Computed values

1. Hf2CS2 (space group I4/mmm, #139): r²SCAN+D3(BJ) formation energy -1.09 eV atom⁻¹